Formula; Symmetry; System; Functional; Remark; Result
GaP; -; migration of the beryllium interstitial, path: the lowest for long-range travel, charge +2; DFT (r2SCAN); not checked against measurements; "lowest principal component of the activation elastic dipole tensor, transition state minus the orientation average of the ground state (positive if the crystal expands) -2.3 eV; intermediate principal value of the saddle-point elastic dipole tensor relative to the orientation-averaged ground state (positive = expansive) -2.2 eV; largest eigenvalue of ΔP_ij = P_ij(saddle) − ⟨P_ij(ground state)⟩ averaged over orientations (positive for lattice expansion) 2.9 eV"
MoI4 on Mo(110) with 10.7 preadsorbed NH per nm²; -; surface cell area 1.12 nm²; rev-vdW-DF2; the layer rearranges into a higher form than its reference, and a lower one may exist; "minimum Mo-Mo bond length between adsorbate and surface 2.62 angstrom; shortest interfacial I–Mo bond, adsorbate I to surface Mo 2.80 angstrom; r_max(Mo–I), adsorbate-internal bonds 2.94 angstrom"
wurtzite GaN; P63mc; Li on Ga's site next to Mn on Ga's site, charge -2, Cs symmetry, atom: the defect's Li, with 4 N as neighbours; DFT (r2SCAN); -; "maximum eigenvalue of the atom's 3×3 on-site Hessian block (all other atoms frozen) 5.99 eV/Å²; intermediate principal value of the onsite force-constant tensor Φ_ii (all other atoms clamped) 5.65 eV/Å²; on-site force constant along the softest direction (all other atoms fixed) 4.47 eV/Å²"
C2/m β-Ga2O3 with 8.33% Re-for-Ga substitution (3.2×10²¹ dopants per cm³); -; ordered neutral dopants, site CN = 6 (O neighbors), undoped-host lattice (r2SCAN), w/o SOC; DFT (r2SCAN); "not checked against measurements; dopant states pin the Fermi level, so the carrier count is an estimate"; "average energy of the next-to-lowest minority-spin Re d band within the conduction band, from the valence band edge 4.94 eV; bottom of the second-lowest minority-spin Re d level in the conduction band above the valence band edge 4.57 eV; second-lowest minority-spin Re-d level in the conduction band, top edge vs. VBM 5.24 eV; filling of the second-lowest minority-spin Re d level in the conduction band 0.0 %; Re-projected weight of the second-lowest minority-spin Re d level in the conduction band 76 %"
partially F-substituted H–Si(111), one H per top Si atom before 7.8 H→F exchanges per nm²; -; one impact of a neutral 25 eV Ar atom, normal incidence, aimed 0.1 Å from the highest Si atom, on a line passing 0.10 Å from an F 1.6 Å above the top and 0.10 Å from an Si at the top, slab at 0 K, depths below the host's highest atom, negative above it; r2SCAN molecular dynamics; one trajectory, not a mean; "substrate kinetic energy E_k at 91.9 fs 9.31 eV; substrate kinetic energy E_k at 132.7 fs 3.09 eV; substrate kinetic energy E_k at 174.7 fs 4.11 eV; substrate kinetic energy E_k at 216.7 fs 3.38 eV; substrate kinetic energy E_k at 258.7 fs 3.59 eV; substrate kinetic energy E_k at 300.7 fs 3.26 eV"
(101) surface of α-cristobalite SiO2 with 4.9 Q³ silanols/nm²; -; "band of the Si-O stretch of OH bonded to Si (mixed with the motion of the slab's own bonds; one mode per cell) at the reacting site before the step O-HfCl3* + H2S → O-HfCl2(SH)* + HCl (earlier: HfCl4 binds at O-H and loses Cl as HCl), cell area 1.6 nm²"; DFT (PBEsol); not checked against measurements; integrated IR absorption intensity per cell, polarised along the surface normal 2.5 km/mol
amorphous oxide of Ga and Zn in the atomic ratio 2:1; -; "Ga atom (bonded to 4 O; 3.14 Å from the defect) at an O vacancy (charge 0; the missing O was bonded to 3 Ga; nearest metals Ga at 1.5 Å, Ga at 1.9 Å, Ga at 2.2 Å, Ga at 3.1 Å and Zn at 3.4 Å)"; DFT (r2SCAN); "not checked against measurements; a learned potential made the glass; includes a lasting rearrangement of the glass; with the core hole its sign may differ"; "Ga 1s binding energy shift in the initial-state approximation, relative to the Ga mean in the pristine film -0.19 eV; initial-state Ga 1s core-level binding energy shift relative to the same atom in the defect-free structure -0.28 eV"
the aqueous cleavage of the Si-Ge bond of SiH3-GeH3 (a cluster model of SiGe) by water (helped by NH3); -; 3 further explicit waters, etchant at 1 mol/L, an alternative to the lowest path found, associative path; PBE0-D3(BJ)/SMD//B3LYP-D4; "this method missed its lab check; ωB97M-V's barriers for Ge and SiGe are far above those from measured etch rates"; largest free energy barrier at 25 °C measured from the reactants or any preceding minimum 73.6 kJ/mol
SnO2(110) (rutile, fluorinated, F coverage 9.3 nm⁻²); -; reaction Sn(C2H5)* + 3 F* → Sn vacancy + SnF3(C2H5)(g) at a top Sn atom (originally bonded to 5 O and 1 F), 1.29 nm² surface cell; HSE06-D3(BJ)//r2SCAN+rVV10; "not checked against measurements; a state may be metastable; sensitive to the slab's thickness"; energy change on desorption of the etch product 5.61 eV
short-circuited Ru/wz-Al0.67Sc0.33N/Ru heterostructure with all layers (0001)-oriented; -; 8 cation planes thick, ordered alloy with zigzag chains of the rarer cation, hcp Ru strained to fit the film, abrupt single-domain model, polarized from bottom to top, with one N moved from the film's outermost layer into the electrode at the bottom interface, one per 83 Å², neutral cell, planes counted from the interface that the polarization points away from; r2SCAN+rVV10; not checked against measurements; "mean Bader charge per cation in cation plane 7 2.22 e; mean Bader charge per cation in cation plane 8 2.12 e"
amorphous oxide of In and Ga in the atomic ratio 1:2; -; "In atom (neighbours O at 2.11, 2.14, 2.20, 2.24 and 2.32 Å; H at 1.87 Å; nearest metal Ga at 3.02 Å; 1.87 Å from the defect) at an O vacancy with one H 2.5 Å away (charge 0; as H on metal; the missing O was bonded to 1 In and 3 Ga; the metals nearest to the vacant site are Ga at 1.8 Å, Ga at 2.0 Å, Ga at 2.3 Å, In at 2.6 Å and Ga at 3.2 Å)"; HSE06 on r2SCAN geometries; "not checked against measurements; a learned potential made the glass; this method's Ga and In couplings were 30 to 70% too small in two measured radicals; the isotropic part lacks core polarization; this form is never the stable one in HSE06"; "¹¹⁵In isotropic hyperfine coupling constant -54.8 MHz; smallest-magnitude principal value of the ¹¹⁵In hyperfine tensor -49.5 MHz; intermediate-magnitude principal value of the ¹¹⁵In hyperfine tensor -56.9 MHz; largest-magnitude principal value of the ¹¹⁵In hyperfine tensor -57.9 MHz"
CdSe; P63mc, #186; B4 structure, tensile axis ∥ [10-10], uniaxial stress state; DFT (PBEsol); the same calculation in r2SCAN missed its lab check; ideal tensile strength σ_ideal at the first Cauchy stress maximum 7.60 GPa
o-Hf0.5Zr0.5O2 (Pca2₁, polar) with 1.56% of O sites vacant and uncompensated; -; polar-phase (001) in-plane lattice, ε_∥ = +2%, this phase in its lowest-energy epitaxial orientation, single quasirandom Hf16Zr16O63 supercell; HSE06 on r2SCAN+rVV10 geometries; not checked against measurements; theoretical electronic band gap (counting any defect levels) 2.32 eV
rock salt ZnO with Li on 16.7% of the cation sites and Sc on 16.7% of the cation sites; -; stress-free, one quasi-random Zn32Li8Sc8O48 cell; r2SCAN+rVV10; the same calculation in HSE06 missed its lab check; theoretical electronic band gap (counting any defect levels) 2.55 eV
ZrN (100) surface, bare before adsorption, with 9.5 × 10¹⁴ Br atoms/cm² adsorbed; -; reaction 1/2 Br2(g) → Br(surface), 0.84 nm² surface cell; RPBE//r2SCAN+rVV10; not checked against measurements; "avg. reaction energy, zero to current coverage -1.58 eV; mean reaction energy between 7.2 nm⁻² and this coverage -0.65 eV"
Nb3Al; Pm-3n, #223; suspended (111)-oriented film, 0.64 nm in thickness,, 9 atomic layers thick, Al-terminated top and bottom, current in the [10-1] direction at 300 K; DFT (r2SCAN); not checked against measurements; "width-normalized ballistic conductance at ΔE_F = -0.2 eV 3.61 G₀/nm; width-normalized ballistic conductance at ΔE_F = -0.1 eV 3.34 G₀/nm; width-normalized ballistic conductance at ΔE_F = +0.1 eV 2.42 G₀/nm; width-normalized ballistic conductance at ΔE_F = +0.2 eV 2.27 G₀/nm"